Simulation summary

Ca5PdAg4(101) slab in #123, 7.1 Å film by r2SCAN -> mean density of states in a window of roughly ±0.2 eV centred on EF 0.444 states/eV per atom